Computed values

Calculations on V_O defect in amorphous In-Ga oxide, In/Ga = 2/1 (Fermi level at the conduction band minimum (CBM), statistics over 29 possible electron trap sites) with DD-PBE0 (remark: a learned potential made the glass; not checked against measurements) yield a share of sites whose stable charge is +2 of 59 % and a share of sites whose stable charge is 0 of 41 %.